Computed values

compound; symmetry; system; theory; remark; result
TiSi; Pnma; Al at an interstitial site; r²SCAN; "not checked against measurements; it pushes an atom of Si off its site"; solution energy (against bulk Al) 4.30 eV
Ti2AlN; P6_3/mmc; Zn substituting for Al; PBEsol on r²SCAN geometries; not checked against measurements; solution energy (against bulk Zn and bulk Al) 0.51 eV
MoP; P-6m2; Ga at an interstitial site; r²SCAN; not checked against measurements; solution energy (against bulk Ga) 5.43 eV
amorphous Si40O70 cell representing SiOₓ at x = 1.75; -; one NH3 molecule, at the minimum-energy site of one simulation cell, centre 2.44 Å from the closest atom of the guest-free glass, closest contact N···Si = 2.13 Å; r²SCAN on r²SCAN+rVV10 geometries; "not checked against measurements; the glass is a bond-switching model"; solution energy (from the free gas, negative if bound) -0.50 eV
TaSi2; P6_222; O at an interstitial site, most stable configuration, O chemical potential from H2O (reactant) and H2 (product); RPBE on rescaled r²SCAN geometries; not checked against measurements; "solution energy (without zero-point energy) 2.77 eV; solution energy (with zero-point energy from r2SCAN) 2.56 eV"
RhAl; Pm-3m; Ar at an interstitial site, preferred site, Ar with 2 Al and 4 Rh as neighbors, referenced to gas-phase Ar; PBEsol on rescaled r²SCAN geometries; "not checked against measurements; the small cell strains the interstitial, raising its energy"; "solution energy (without zero-point energy) 12.59 eV; solution energy (with zero-point energy from r2SCAN) 12.65 eV"
an extra Ni atom in amorphous Nb2O5; -; charge 0, mean over cells' lowest sites; r²SCAN+rVV10 on r²SCAN geometries; "not checked against measurements; a learned potential made the glass; charge or spin leaves the guest in some cells; an electronic state is unsure"; "solution energy (against bulk Ni) 0.94 eV; solution energy (against a free Ni atom) -3.91 eV"
VSi2; P6_222; F at an interstitial site, energetically preferred site, F with 1 Si and 2 V neighbors, referenced to F2 gas; r²SCAN; not checked against measurements; "solution energy (without zero-point energy) 1.39 eV; solution energy (with zero-point energy) 1.44 eV"
NiSi; Pnma; O at an interstitial site, preferred site, O chemical potential from O2(g); PBEsol on rescaled r²SCAN geometries; not checked against measurements; "solution energy (without zero-point energy) 0.06 eV; solution energy (with zero-point energy from r2SCAN) 0.10 eV"
MoC; P-6m2; Au substituting for C; RPBE on r²SCAN geometries; not checked against measurements; solution energy (against bulk Au and diamond) 8.33 eV
MgSiO3 (amorphous); -; one Ar atom, at the minimum-energy site of one simulation cell, centre 2.47 Å from the closest atom of the guest-free glass, closest contact Ar···O = 2.74 Å; rev-vdW-DF2 on r²SCAN+rVV10 geometries; "not checked against measurements; a learned potential made the glass; bonds of the glass change"; solution energy (from the free gas, negative if bound) 0.71 eV
Nb2N; P-31m; Os substituting for Nb, chemical potentials bounded by the elemental phases or spontaneous vacancy formation, competing compounds not considered; optB86b-vdW on r²SCAN geometries; not checked against measurements; "solution energy (Nb-rich, Os from bulk Os) 2.59 eV; solution energy (N-rich, Os from bulk Os) 1.01 eV"
Al2SiO5 (amorphous); -; one Ne atom, at the minimum-energy site of one simulation cell, centre 2.59 Å from the closest atom of the guest-free glass, closest contact Ne···O = 2.64 Å; r²SCAN on r²SCAN+rVV10 geometries; "not checked against measurements; a learned potential made the glass"; solution energy (from the free gas, negative if bound) 0.06 eV
Ti2CN; I4_1/amd; oxygen trapped by the titanium vacancy, O adjacent to 5 Ti, host C shifted off the regular sites, incl. vacancy formation, μ_O from O2(g), μ_Ti from pure Ti; PBEsol on rescaled r²SCAN geometries; not checked against measurements; "solution energy (without zero-point energy) 2.11 eV; solution energy (with zero-point energy from r2SCAN) 2.13 eV"
Ni2Si; Pnma; Ge substituting for Si; optB86b-vdW on r²SCAN geometries; not checked against measurements; solution energy (against bulk Ge and bulk Si) 0.74 eV
IrO2; P42/mnm; Rh on Ir's site; optB86b-vdW on r²SCAN geometries; not checked against measurements; solution energy (against bulk Rh and bulk Ir) -0.20 eV